Simulation summary

AlGaPAs in Pmm2, 1 + 1 superlattice by PBE+D3 → hole effective mass (harmonic mean over directions) 0.218 m_0
Bi2S3, free-standing 2D crystal, double layer, interlayer rotation 180°, S at the Bi top site by HSE06@PBE → conduction band minimum below the vacuum level 5.1 eV
AlGaNAs in P3m1 by WC → mean atomic volume 16 Å^3/atom
WO2, free-standing 2D crystal, parallel-stacked bilayer with O in the hollow position by rev-vdW-DF2 → a-axis lattice constant 2.831 angstrom, mean nearest-neighbour distance 2.051 angstrom, thickness t measured between outermost atomic centres 7.510 angstrom, interlayer separation d (center to center) 5.032 angstrom
ordered ScTa0.5Nb0.5RuFe in P4mm, tetragonal, m/n superlattice, m = 1, n = 1 by GGA-PBEsol → magnetic moment per atom 0.0 μB/atom
InSe, free-standing 2D crystal, bilayer, 180° twist, Se on top of Se by HSE → IP 6.2 eV
Zn2GeSe2S2 in P-42m, tetragonal, m/n superlattice, m = 2, n = 2 by PET-MAD-S 1.6+D3(BJ) (machine-learned potential) → mean atomic volume 22 Å^3/atom
ordered Ta2Mo0.5W0.5Co in P4/mmm, tetragonal, m/n superlattice, m = 1, n = 1 by PET-OMat-S (machine-learned potential) → incompressibility 203 GPa
PtO2, free-standing 2D crystal by PBE+D3(BJ) → IP 7.0 eV
ordered SbTa0.5Nb0.5C2 in P3m1, trigonal, m/n superlattice, m = 2, n = 2 by GGA-PBE (remark: doubtful: it includes the strain energy of another functional's geometry) → formation energy 0.6 eV atom⁻¹
LaYO3 in P3m1, trigonal, m/n superlattice, m = 1, n = 1 by GGA-PBE → mean atomic volume 15 Å^3/atom
ordered AlSb0.5As0.5 in P-4m2, tetragonal, m/n superlattice, m = 1, n = 1 by GGA-PBE (remark: doubtful) → ⟨ε∞⟩ 11.51